DFT results

Pb3Ga10GeO20 (C2/m)
functional: DFT (r2SCAN)
n(O 2p) per atom summed over filled states: 5.0
mean energy of the filled oxygen 2p states measured from the valence band edge: -2.43 eV

AgNaRbCl3 (P21/m)
functional: r2SCAN+rVV10
mean net atomic charge of Rb from Bader analysis: 0.86 e
mean net atomic charge of Na from Bader analysis: 0.88 e
mean net atomic charge of Ag from Bader analysis: 0.52 e
mean net atomic charge of Cl from Bader analysis: -0.75 e

Ni6MnV (P4/mmm)
functional: DFT (r2SCAN)
DOS at the Fermi level: 0.61 per eV per atom

AlTi4N2 (Cmcm)
functional: DFT (r2SCAN)
DOS at the Fermi level: 0.46 per eV per atom

MgPbGe2Cl8 (P-1)
functional: r2SCAN with spin–orbit coupling
r2SCAN E_g w/ SOC: 3.17 eV

Al3AgY4 (P4/mmm)
functional: DFT (r2SCAN)
reflectance at 450 nm: 56 %
reflectance at 550 nm: 59 %
reflectance at 633 nm: 61 %
reflectance at 650 nm: 61 %

YKP4O12 (P21)
functional: DFT (r2SCAN)
EFG V_zz (K): 2.49 ×10²¹ V/m²
K-site field-gradient asymmetry parameter: 0.75
K quadrupolar coupling magnitude: 3.64 MHz
highest-frequency K NQR line: 1.98 MHz
EFG V_zz (Y): 2.13 ×10²¹ V/m²
Y-site field-gradient asymmetry parameter: 0.89

Mo5Nb4Hf (P4/mmm)
functional: DFT (r2SCAN)
mean Bader atomic volume of hafnium: 14.6 Å³
mean Bader atomic volume of niobium: 15.1 Å³
mean Bader atomic volume of molybdenum: 18.9 Å³

CrSr3O5 (I4/mcm)
functional: r2SCAN+U shifted to the HSE06 gap
photon energy hν at the 1 per micron onset of direct absorption: 3.50 eV
computed absorption threshold measured from the band-gap energy: 0.18 eV
photon energy hν at the 10 per micron onset of direct absorption: 3.64 eV
direct-transition absorption coefficient α(589 nm): 0.00 per μm
photovoltaic efficiency limit of a 0.5 μm film from direct optical transitions: 1.0 %

Ga2ZnAu2La (P-3m1)
functional: DFT (r2SCAN)
Drude plasma energy ħΩ_p: 5.02 eV
RMS Fermi velocity: 6.48 ×10⁵ m/s
resistivity–mean free path product (ρλ): 13.5 ×10⁻¹⁶ Ω m²
minimum plasma frequency: 3.84 eV
plasma frequency along the direction where it is highest: 5.52 eV
product of resistivity and electron mean free path along the most favourable axis: 11.7 ×10⁻¹⁶ Ω m²

C13H17NO4 (P-1)
functional: r2SCAN+rVV10
energy above hull (E_hull): 157 meV per atom
E_coh: 4.77 eV atom⁻¹
crystallographic density D_x: 1.37 g/cm³

C5H9NS2 (P-1)
functional: r2SCAN+rVV10
computed band gap E_g: 3.21 eV

MgH4C4O6 (I222)
functional: hybrid DFT (HSE06)
computed direct band gap: 6.46 eV
computed band gap with SOC: 6.22 eV

Pu2CuKCl8 (P-1)
functional: r2SCAN+rVV10
volume magnetization μ_0M: 0.36 T

In2Rh3Hf2 (R-3m)
functional: DFT (r2SCAN)
computed band gap with SOC: 0.00 eV

Zn2Y (Imma)
functional: DFT (r2SCAN)
bare Drude plasma energy: 4.12 eV
smallest eigenvalue of the unscreened plasma frequency tensor: 3.79 eV
lowest plasmon excitation energy: 13.16 eV
localized surface plasmon resonance quality factor −ε_1/ε_2 at 633 nm: 0.50
solar absorptivity of the opaque material: 39 %
light transmittance τ_v of a 10 nm layer: 40 %

Mg2ScO5B (Pbam)
functional: DFT (r2SCAN)
second-order elastic constant C11: 308 GPa
second-order elastic constant C12: 97.5 GPa
second-order elastic constant C13: 75.2 GPa
second-order elastic constant C22: 355 GPa
second-order elastic constant C23: 67.9 GPa
second-order elastic constant C33: 284 GPa

Al6Ag (R-3)
functional: DFT (r2SCAN)
DOS at the Fermi level: 0.34 per eV per atom

KLiMg2Br6 (C2/c)
functional: hybrid DFT (HSE06)
computed band gap E_g: 5.28 eV

Ga2Pt2ZrHfLi2 (P-4m2)
functional: DFT (r2SCAN)
hole effective mass in the ab plane: 0.73 m0
c-axis hole mass m_h,c: 0.75 m0

ZnAl2Se2S2 (C2)
functional: DFT (r2SCAN)
mean net atomic charge of Zn from Bader analysis: 0.91 e
mean net atomic charge of Al from Bader analysis: 2.29 e
mean net atomic charge of Se from Bader analysis: -1.32 e
mean net atomic charge of S from Bader analysis: -1.42 e

Ti4Ir7Si6 (Im-3m)
functional: DFT (r2SCAN)
ΔE_f: -0.92 eV atom⁻¹

CrMnMg6O8 (P4/mmm)
functional: r2SCAN+U
color coordinate L*: 30
CIE 1976 a* coordinate: -1
CIE 1976 b* coordinate: -6
CIE 1976 a,b chroma: 6

Pd3MgSr2As4 (P-4m2)
functional: DFT (r2SCAN)
EFG V_zz (Sr): 1.76 ×10²¹ V/m²
Sr-site field-gradient asymmetry parameter: 0.42
Sr quadrupolar coupling magnitude: 13.0 MHz
highest-frequency Sr NQR line: 2.13 MHz
EFG V_zz (Mg): 0.05 ×10²¹ V/m²
Mg-site field-gradient asymmetry parameter: 0.00